Simulation summary

reaction MoCp2Cl2* → MoCpCl2* + (Cp)* on Mo(110) precovered with 11.4 H per nm², 1.75 nm² surface supercell
functional: r2SCAN+rVV10//rev-vdW-DF2
remark: the same calculation in rev-vdW-DF2 missed its lab check on clean surfaces' barriers; any barrier to entering the layer is left out; DFT didn't follow the whole path
apparent activation energy relative to the gas-phase reactant: -1.15 eV